{"compound": "IrO2(110)/1L-ZrS2 contact", "method": "r2SCAN+rVV10 with HSE06 band edges", "remark": "this method failed a lab check: a barrier's change between two contacts, against spectra", "electron injection barrier [eV]": 0.853, "hole injection barrier [eV]": 1.133}
{"compound": "NiSb on ZnO(000-1)", "method": "r2SCAN with HSE06 band edges", "remark": "this method failed its lab check", "electron injection barrier [eV]": 0.38, "hole injection barrier [eV]": 2.12}
{"compound": "a-ZrO2 with a crystalline TaTiC2 metal gate", "method": "r2SCAN", "remark": "a learned potential made the glass; this method failed its lab check", "effective metal work function [eV]": 3.966}
{"compound": "film of CaIn2P2(0001) on Cs2S3(110)", "method": "r2SCAN+rVV10 with HSE06 band edges", "valence band offset (CaIn2P2 relative to Cs2S3) [eV]": 1.22, "conduction band offset (CaIn2P2 relative to Cs2S3) [eV]": -0.05}